Calculated properties

| compound | symmetry | method | result |
|---|---|---|---|
| YPSe4 | P-1 | Boltzmann equation in r2SCAN+rVV10 | r2SCAN BTE coherent share of κ_lat at 300 K 6.49 %; ratio of κL in the most conductive direction to that in the least conductive at 300 K (Boltzmann transport, r²SCAN) 3.45; lowest directional κL at 300 K (r2SCAN+vdW) 0.67 W/(m K); mean phonon Γ/ω (r2SCAN+vdW, 300 K) 1.9 %; orientation-averaged phonon thermal conductivity at 300 K from r²SCAN Boltzmann transport calculations 1.58 W/(m K) |
| tetragonal Al2IrO6 | No. 136 | DFT (r2SCAN) | bulk modulus K 244 GPa |